- amorphous Sb46Se54: r2SCAN+rVV10 (remark: a learned potential made the glass) harmonic heat capacity (100 K) 0.197 J/(g K), harmonic heat capacity (150 K) 0.224 J/(g K), harmonic heat capacity (200 K) 0.236 J/(g K), harmonic heat capacity (250 K) 0.241 J/(g K), harmonic heat capacity (300 K) 0.245 J/(g K), harmonic heat capacity (400 K) 0.248 J/(g K)
- a-Ti<sub>0.69</sub>Al<sub>0.25</sub>B<sub>0.06</sub>: r²SCAN (remark: a learned potential made the glass; some cells are partly ordered) harmonic heat capacity (100 K) 0.292 J/(g K), harmonic heat capacity (150 K) 0.414 J/(g K), harmonic heat capacity (200 K) 0.483 J/(g K), harmonic heat capacity (250 K) 0.524 J/(g K), harmonic heat capacity (300 K) 0.548 J/(g K), harmonic heat capacity (400 K) 0.576 J/(g K)
- amorphous Zr0.67Sc0.21Hf0.12O0.78N0.75: r2SCAN+rVV10 (remark: a learned potential made the glass) harmonic heat capacity (100 K) 0.160 J/(g K), harmonic heat capacity (150 K) 0.252 J/(g K), harmonic heat capacity (200 K) 0.324 J/(g K), harmonic heat capacity (250 K) 0.377 J/(g K), harmonic heat capacity (300 K) 0.415 J/(g K), harmonic heat capacity (400 K) 0.463 J/(g K)
- a-Co<sub>0.61</sub>Fe<sub>0.23</sub>P<sub>0.16</sub>: r²SCAN (remark: a learned potential made the glass) harmonic heat capacity (100 K) 0.240 J/(g K), harmonic heat capacity (150 K) 0.329 J/(g K), harmonic heat capacity (200 K) 0.377 J/(g K), harmonic heat capacity (250 K) 0.404 J/(g K), harmonic heat capacity (300 K) 0.421 J/(g K), harmonic heat capacity (400 K) 0.439 J/(g K)
- amorphous Si81P19 oxide: r2SCAN+rVV10 (remark: a learned potential made the glass) harmonic heat capacity (100 K) 0.261 J/(g K), harmonic heat capacity (150 K) 0.408 J/(g K), harmonic heat capacity (200 K) 0.533 J/(g K), harmonic heat capacity (250 K) 0.639 J/(g K), harmonic heat capacity (300 K) 0.729 J/(g K), harmonic heat capacity (400 K) 0.868 J/(g K)
- melt-quenched amorphous Sb<sub>0.4</sub>Te<sub>0.08</sub>Se<sub>0.52</sub>: r2SCAN+rVV10 (remark: a learned potential made the glass) harmonic heat capacity (100 K) 0.195 J/(g K), harmonic heat capacity (150 K) 0.221 J/(g K), harmonic heat capacity (200 K) 0.232 J/(g K), harmonic heat capacity (250 K) 0.238 J/(g K), harmonic heat capacity (300 K) 0.242 J/(g K), harmonic heat capacity (400 K) 0.245 J/(g K)
- a-W<sub>0.64</sub>Ta<sub>0.24</sub>Cu<sub>0.12</sub>: r²SCAN (remark: a learned potential made the glass) harmonic heat capacity (500 K) 0.146 J/(g K), harmonic heat capacity (600 K) 0.146 J/(g K)
- amorphous Ge18Se82: r2SCAN+rVV10 (remark: a learned potential made the glass) harmonic heat capacity (100 K) 0.221 J/(g K), harmonic heat capacity (150 K) 0.264 J/(g K), harmonic heat capacity (200 K) 0.285 J/(g K), harmonic heat capacity (250 K) 0.297 J/(g K), harmonic heat capacity (300 K) 0.303 J/(g K), harmonic heat capacity (400 K) 0.311 J/(g K)
- amorphous Al61Mg23Sr16 oxynitride with 47% N: r2SCAN+rVV10 (remark: a learned potential made the glass) harmonic heat capacity (500 K) 0.845 J/(g K), harmonic heat capacity (600 K) 0.883 J/(g K)
- amorphous B47N41C7H5 at 2.951 g/cm³: r2SCAN+rVV10 (remark: a learned potential made the glass) harmonic heat capacity (100 K) 0.0998 J/(g K), harmonic heat capacity (150 K) 0.249 J/(g K), harmonic heat capacity (200 K) 0.434 J/(g K), harmonic heat capacity (250 K) 0.627 J/(g K), harmonic heat capacity (300 K) 0.811 J/(g K), harmonic heat capacity (400 K) 1.12 J/(g K)
- melt-quenched amorphous Ge<sub>0.47</sub>Te<sub>0.53</sub>: r2SCAN+rVV10 (remark: a learned potential made the glass) harmonic heat capacity (100 K) 0.193 J/(g K), harmonic heat capacity (150 K) 0.218 J/(g K), harmonic heat capacity (200 K) 0.229 J/(g K), harmonic heat capacity (250 K) 0.235 J/(g K), harmonic heat capacity (300 K) 0.238 J/(g K), harmonic heat capacity (400 K) 0.241 J/(g K)
- melt-quenched amorphous Al<sub>0.4</sub>Hf<sub>0.3</sub>Si<sub>0.3</sub>O<sub>1.8</sub>: r2SCAN+rVV10 (remark: a learned potential made the glass) harmonic heat capacity (100 K) 0.164 J/(g K), harmonic heat capacity (150 K) 0.260 J/(g K), harmonic heat capacity (200 K) 0.340 J/(g K), harmonic heat capacity (250 K) 0.405 J/(g K), harmonic heat capacity (300 K) 0.456 J/(g K), harmonic heat capacity (400 K) 0.529 J/(g K)